DFT results

HSE06 hybrid DFT predicts that Ag₂Al₄Ga (#166) (remark: doubtful: it includes the strain energy of another functional's geometry) has a ΔHf of 0.0 eV atom⁻¹.
DFT (PBEsol) gives Ni replacing Mg in MgNY₂ (#194) (1/8 substitution) an energy of substitution of 1.0 eV.
r2SCAN meta-GGA predicts that a neutral N-on-C antisite in Ta3Nb2CN4 (P3m1) (40-atom cell) has a mean outward displacement of first-shell atoms from the defect site of 0.007 Å and a greatest distance moved by any host atom of 0.013 Å.
r2SCAN meta-GGA gives Cd replacing Ag (site 3 of 4) in Ag₄GaZn₈ (#25) (with 6.25% cadmium) a N(E) within ~0.4 eV of EF of 0.244 states/eV per atom.